Calculations on the neutral H_i defect in Ag2SnGeTe4 (Fmm2) (32-atom cell) with HISS yield a density of states within about 0.4 eV of the Fermi level of 0.141 states/eV per atom.

Calculations on a neutral Mo vacancy (8-fold site) in Nb5Mo4Cu (P4/mmm) (40-atom cell) with DFT-r2SCAN yield a density of states within about 0.4 eV of the Fermi level of 0.821 states/eV per atom.

Calculations on the Ir_Pt defect in Cu3Au-type PtNi3 (1 in 8) with DFT-HSE06 (remark: doubtful: the cells may be in different spin or electronic states, so their differences needn't come from the stated change) yield a density of states within about 0.4 eV of the Fermi level of 0.376 states/eV per atom, a spin polarisation near the Fermi level of -55.98 %, a net spin moment of the cell of 26.46 μB and a largest spin moment on one atom of 1.158 μB.

With DFT-PBEsol, we obtain for a neutral Sb vacancy (next to 3 Al and 1 Ga) in Ga3AlP2Sb2 (P3m1) (32-atom cell) a density of states within about 0.4 eV of the Fermi level of 0.157 states/eV per atom.

With DFT-PBEsol, we obtain for Hf substituting for Ti in TiVMo2O6 (R3) (1 in 4) (remark: doubtful) a density of states within about 0.4 eV of the Fermi level of 0.504 states/eV per atom, a spin polarisation near the Fermi level of -7.55 %, a net spin moment of the cell of 3.607 μB and a largest spin moment on one atom of 1.054 μB.

With AM05, we obtain for Ti2Pt9Zn (P4/mmm) a density of states within about 0.4 eV of the Fermi level of 0.520 states/eV per atom.

With rev-vdW-DF2, we obtain for Mg4In5Ga (P-1) a density of states within about 0.4 eV of the Fermi level of 0.391 states/eV per atom.

With DFT-HSE06, we obtain for Ti3NbMn4 (Pmmm) a density of states within about 0.4 eV of the Fermi level of 0.837 states/eV per atom.

Calculations on TiNbRu2 (P4/mmm) with MS-B86bl yield a density of states within about 0.4 eV of the Fermi level of 0.770 states/eV per atom.

With N12, we obtain for NiAu5Cu6 (Cmmm) a density of states within about 0.4 eV of the Fermi level of 0.317 states/eV per atom.

With optB88-vdW, we obtain for 211 MAX phase Ti2AlC a density of states within about 0.4 eV of the Fermi level of 0.403 states/eV per atom.

With DFT-PBEsol, we obtain for IrPt3Ni3 (R-3) a density of states within about 0.4 eV of the Fermi level of 1.569 states/eV per atom, a spin polarisation near the Fermi level of -14.71 %, a shear modulus (Hill average) of 102.9 GPa, a Young's modulus (Hill average) of 273.5 GPa, an elastic constant C11 of 425.5 GPa and an elastic constant C12 of 207.7 GPa.

Calculations on the neutral Ag_Ga defect in BaMg2AgGa (I4mm) (25-atom cell) with WC yield a density of states within about 0.4 eV of the Fermi level of 0.647 states/eV per atom.

With DFT-r2SCAN, we obtain for TiRhPdCu (Pmmm) a density of states within about 0.4 eV of the Fermi level of 0.374 states/eV per atom.

Calculations on Br substituting for Te (site 3 of 3) in Pt5Se7Te3 (P1) (1 in 6) with r2SCAN+D3(BJ) yield a density of states within about 0.4 eV of the Fermi level of 0.309 states/eV per atom.

With mBEEF, we obtain for Ni2Se3 (R-3) a density of states within about 0.4 eV of the Fermi level of 0.552 states/eV per atom.

Calculations on P substituting for As (4-fold site) in Ca2TiRh4As3 (P-4m2) (1 in 9) with DFT-r2SCAN yield a density of states within about 0.4 eV of the Fermi level of 0.571 states/eV per atom.

Calculations on the Ti_Hf defect in Heusler HfNi2Al (Fm-3m) (1 in 8) with DFT-PBEsol yield a density of states within about 0.4 eV of the Fermi level of 0.673 states/eV per atom.

With DFT-r2SCAN, we obtain for Hg substituting for Al (site 1 of 2) in Nb12MoAl3 (Pmmm) (1 in 6) a density of states within about 0.4 eV of the Fermi level of 0.923 states/eV per atom.

With N12, we obtain for the neutral H_i defect in UNiAs2 (P4/nmm) (32-atom cell) a density of states within about 0.4 eV of the Fermi level of 1.432 states/eV per atom, a spin polarisation near the Fermi level of 1.97 %, a net spin moment of the cell of 0.267 μB and a largest spin moment on one atom of 1.719 μB.

Calculations on the neutral P_Ni defect (site 1 of 3) in Ca2Ni4ZnP3 (P-4m2) (30-atom cell) with DFT (LDA) yield a density of states within about 0.4 eV of the Fermi level of 0.465 states/eV per atom.

With DFT-r2SCAN, we obtain for Ta4Al3 (P6/mmm) a density of states within about 0.4 eV of the Fermi level of 0.699 states/eV per atom.

With LAK, we obtain for Ni substituting for Pt (site 4 of 7) in Pt7Cu5 (P4mm) (14.3% Ni) a density of states within about 0.4 eV of the Fermi level of 0.776 states/eV per atom, a spin polarisation near the Fermi level of -17.42 %, a net spin moment of the cell of 1.682 μB and a largest spin moment on one atom of 0.941 μB.

With DFT-r2SCAN, we obtain for the neutral v_Ta defect in TaV2Ru (F-43m) (32-atom cell) a density of states within about 0.4 eV of the Fermi level of 0.863 states/eV per atom.

With BEEF-vdW, we obtain for SrMg9Ag2 (P6/mmm) a density of states within about 0.4 eV of the Fermi level of 0.418 states/eV per atom.

Calculations on a neutral Hf vacancy (site 4 of 4) in VHf4TaC6 (P1) (36-atom cell) with DFT-HSE06 yield a density of states within about 0.4 eV of the Fermi level of 0.173 states/eV per atom.

Calculations on the As_Ge defect in Hf3GeCN (P-3m1) (1 in 6) with DFT-PBEsol yield a density of states within about 0.4 eV of the Fermi level of 0.326 states/eV per atom.

With DFT-HSE06, we obtain for Bi substituting for Mn (next to 6 Te and 1 Ti) in Mn2TiCrTe6 (R3) (1 in 8) a density of states within about 0.4 eV of the Fermi level of 0.359 states/eV per atom, a spin polarisation near the Fermi level of 3.02 %, a net spin moment of the cell of 6.725 μB and a largest spin moment on one atom of 4.532 μB.

With r2SCAN+rVV10, we obtain for Br substituting for S in NiRh2S4 (I41/amd) (1 in 16) a density of states within about 0.4 eV of the Fermi level of 0.579 states/eV per atom.

With DFT-PBEsol, we obtain for Ru substituting for Ti (15-fold site) in Ti5Si3 (P63/mcm) (1 in 20) a density of states within about 0.4 eV of the Fermi level of 0.749 states/eV per atom.

Calculations on the neutral Y_Al defect in Y2PtAl (P4/mmm) (32-atom cell) with r2SCAN+SOC yield a density of states within about 0.4 eV of the Fermi level of 0.561 states/eV per atom.

With HSE06+D3(BJ), we obtain for the Mg_Ta defect (site 3 of 3) in 4H(a)-TaSe2 (1 in 16) a density of states within about 0.4 eV of the Fermi level of 0.459 states/eV per atom.